First-principles data

BaSrHf2O6 (space group P4/mmm) (+1.6% uniaxial strain along [100]) was studied in CHGNet 0.3.0+D3(BJ) (machine-learned potential), where its energy relative to the unstrained cell equals 3.031 meV/atom and its uniaxial stress, positive in tension equals 4.253 GPa.
tetragonal Sr2TiRuO6 (space group I4/m) ((001) biaxial strain, ε = -0.8%) was studied in MACE-MPA-0 (machine-learned potential), where its energy relative to the unstrained cell equals 1.171 meV/atom and its mean in-plane stress, positive in tension equals -1.897 GPa.
cubic LaScFe4 (space group F-43m) (+3% [001] uniaxial strain) was studied in PET-OMat-S (machine-learned potential), where its energy relative to the unstrained cell equals 3.829 meV/atom and its uniaxial stress, positive in tension equals 2.613 GPa.
Within PET-OMat-S (machine-learned potential), orthorhombic Fe3Co5 (space group Pmm2) ((010) biaxial strain, ε = +0.8%) is found to have an energy relative to the unstrained cell of 2.071 meV/atom and a mean in-plane stress, positive in tension of 3.275 GPa.
trigonal Li13Sn5 (space group P-3m1) (+0.8% [1-100] uniaxial strain) was studied in PET-OMAD-S (machine-learned potential), where its energy relative to the unstrained cell equals 0.157 meV/atom and its uniaxial stress, positive in tension equals 0.367 GPa.
Within PET-MAD-S 1.6 (machine-learned potential), CdZnTe2 (space group P3m1) (+1.5% uniaxial strain along [11-20], other dimensions held) is found to have an energy relative to the unstrained cell of 1.267 meV/atom and a uniaxial stress, positive in tension of 0.874 GPa.
hexagonal CsTiBr3 (space group P6_3/mmc) ((0001) biaxial strain, ε = +3%) was studied in PET-OMat-S (machine-learned potential), where its energy relative to the unstrained cell equals 4.011 meV/atom and its mean in-plane stress, positive in tension equals 0.593 GPa.
Within MACE-MPA-0 (machine-learned potential), ReWMo2O12 (space group I4mm) (-1.2% uniaxial strain along [001]) is found to have an energy relative to the unstrained cell of 0.876 meV/atom and a uniaxial stress, positive in tension of -1.685 GPa.
Within GGA-PBEsol, trigonal Al3SbAs2 (space group P3m1) (under +4.5% shear between [11-20] and [1-100]) is found to have an energy relative to the unstrained cell of 6.014 meV/atom and a shear stress of 1.716 GPa.
Within PET-OMat-S (machine-learned potential), hexagonal LiAg3 (space group P6_3/mmc) ((0001) biaxial strain, ε = +3%) is found to have an energy relative to the unstrained cell of 9.530 meV/atom and a mean in-plane stress, positive in tension of 2.801 GPa.
trigonal ordered Ge0.625Si0.375 (space group P3m1) (-0.5% [11-20] uniaxial strain) was studied in GGA-PBE, where its energy relative to the unstrained cell equals 0.252 meV/atom and its uniaxial stress, positive in tension equals -0.688 GPa.
hexagonal SiO2 (space group P6_322) ((11-20) biaxial strain, ε = +1.5%) was studied in Tersoff (force field), where its energy relative to the unstrained cell equals 2.041 meV/atom and its mean in-plane stress, positive in tension equals 2.705 GPa.
2H delafossite CuInO2 ((0001) biaxial strain, ε = -1%) was studied in PBE+D3, where its energy relative to the unstrained cell equals 1.648 meV/atom and its mean in-plane stress, positive in tension equals -1.836 GPa.
Within MEAM (force field), tetragonal Fe8Co7Ni (space group P4/mmm) ((001) biaxial strain, ε = +2%) is found to have an energy relative to the unstrained cell of 3.993 meV/atom and a mean in-plane stress, positive in tension of 2.860 GPa.
cuprite (Cu2O) ((111) biaxial strain, ε = +2%) was studied in PBE0 (remark: doubtful: it includes the strain energy of another functional's geometry), where its energy relative to the unstrained cell equals 2.692 meV/atom.
Within MACE-MPA-0 (machine-learned potential), cubic ordered Cd0.5Zn0.5Al2O4 (space group F-43m) (under uniaxial strain of +4.5% in the [110] direction, other dimensions fixed) is found to have an energy relative to the unstrained cell of 18.12 meV/atom and a uniaxial stress, positive in tension of 12.15 GPa.
Within PET-OMat-S (machine-learned potential), hexagonal Nb3Co3Ge2Si (space group P-62m) ((10-10) biaxial strain, ε = -1%) is found to have an energy relative to the unstrained cell of 2.838 meV/atom and a mean in-plane stress, positive in tension of -3.251 GPa.
Within GGA-PBEsol, ilmenite-type ZnSnO3 ((10-10) biaxial strain, ε = +0.5%) is found to have an energy relative to the unstrained cell of 0.314 meV/atom and a mean in-plane stress, positive in tension of 1.123 GPa.
Within GGA-PBEsol, cubic NdRh3C (space group Pm-3m) ((001) biaxial strain, ε = +0.75%) is found to have an energy relative to the unstrained cell of 1.515 meV/atom and a mean in-plane stress, positive in tension of 2.311 GPa.
Within GGA-PBE, orthorhombic W2MoSi6 (space group C222) (biaxially strained by +1% in the (001) plane, cell otherwise fixed) is found to have an energy relative to the unstrained cell of 4.154 meV/atom and a mean in-plane stress, positive in tension of 4.669 GPa.
Within GGA-PBEsol, monoclinic Pb2MoO5 (space group C2/m) (under uniaxial strain of +3% in the [100] direction, other dimensions fixed) is found to have an energy relative to the unstrained cell of 2.610 meV/atom and a uniaxial stress, positive in tension of 2.047 GPa.
Within PBE+D3(BJ), monoclinic CaCdBr4 (space group P2/m) (-3% [001] uniaxial strain) is found to have an energy relative to the unstrained cell of 2.768 meV/atom and a uniaxial stress, positive in tension of -0.962 GPa.
monoclinic ordered Ta0.5Nb0.5W (space group P2/m) (under uniaxial strain of +3% in the [010] direction, other dimensions fixed) was studied in MACE-MPA-0 (machine-learned potential), where its energy relative to the unstrained cell equals 17.77 meV/atom and its uniaxial stress, positive in tension equals 10.78 GPa.
Within SevenNet-l3i5 (machine-learned potential), hexagonal CaAgGe (space group P-62m) (biaxially strained by +1.5% in the (0001) plane, cell otherwise fixed) is found to have an energy relative to the unstrained cell of 3.474 meV/atom and a mean in-plane stress, positive in tension of 1.629 GPa.
orthorhombic Cs3Cl2Br (space group Immm) (-1.2% [100] uniaxial strain) was studied in PET-MAD-S 1.6 (machine-learned potential), where its energy relative to the unstrained cell equals 0.223 meV/atom and its uniaxial stress, positive in tension equals -0.132 GPa.
Within GGA-PBEsol, cubic K2SeBr6 (space group Fm-3m) (biaxially strained by +1% in the (001) plane, cell otherwise fixed) is found to have an energy relative to the unstrained cell of 0.511 meV/atom and a mean in-plane stress, positive in tension of 0.313 GPa.
rhombohedral Zn2AsBr (space group R3m) (under +1.5% shear between [0001] and [1-100]) was studied in PET-OMat-S (machine-learned potential) (remark: doubtful: it relaxed to a cell whose proportions differ from the given one's by over 8%), where its energy relative to the unstrained cell equals 0.731 meV/atom and its shear stress equals 0.006 GPa.
Within MACE-MPA-0 (machine-learned potential), hexagonal Zn2In2O5 (space group P6_3/mmc) (biaxially strained by +3% in the (0001) plane, cell otherwise fixed) is found to have an energy relative to the unstrained cell of 23.90 meV/atom and a mean in-plane stress, positive in tension of 8.703 GPa.
rhombohedral Ga2CS (space group R3m) (-2% [0001] uniaxial strain) was studied in r2SCAN+D3(BJ), where its energy relative to the unstrained cell equals 3.564 meV/atom and its uniaxial stress, positive in tension equals -3.573 GPa.
monoclinic ordered Ga0.25In0.75N (space group Pm) (biaxially strained by +2% in the (001) plane, cell otherwise fixed) was studied in PET-MAD-S 1.6 (machine-learned potential), where its energy relative to the unstrained cell equals 11.73 meV/atom and its mean in-plane stress, positive in tension equals 6.248 GPa.
Within PET-OMAD-S (machine-learned potential), monoclinic Cu3PS4 (space group Pm) ((001) biaxial strain, ε = +1.6%) is found to have an energy relative to the unstrained cell of 3.976 meV/atom and a mean in-plane stress, positive in tension of 2.282 GPa.
orthorhombic ordered W0.5Mo0.5 (space group Amm2) (+1.5% [010] uniaxial strain) was studied in PET-OMat-S (machine-learned potential), where its energy relative to the unstrained cell equals 3.997 meV/atom and its uniaxial stress, positive in tension equals 5.391 GPa.